First-principles data

[PBEsol+SOC] Ni4Pd, (100) slab, ~7 Å thick ({211} of the parent cubic lattice), outermost Ni replaced by Co: net moment = 0.82 μB/atom